{"formula": "amorphous In-Ga-O with In:Ga = 1:2", "case": "48 Ga atoms, quenched, defect-free, sample ID 3", "xc": "r2SCAN", "remark": "not checked against measurements; a learned potential made the glass", "rms deviation of per-atom initial-state Ga 1s shifts from their mean [eV]": 0.25, "lowest initial-state Ga 1s BE shift relative to the site average [eV]": -0.65, "highest initial-state Ga 1s core-level shift (CLS) with respect to the atoms' mean binding energy [eV]": 0.43}
{"formula": "amorphous mixed oxide of indium, gallium and zinc in the atomic proportions 5:1:3", "case": "8 Ga atoms, quenched, defect-free, sample ID 5", "xc": "r2SCAN", "remark": "not checked against measurements; a learned potential made the glass", "rms deviation of per-atom initial-state Ga 1s shifts from their mean [eV]": 0.29, "lowest initial-state Ga 1s BE shift relative to the site average [eV]": -0.42, "highest initial-state Ga 1s core-level shift (CLS) with respect to the atoms' mean binding energy [eV]": 0.48}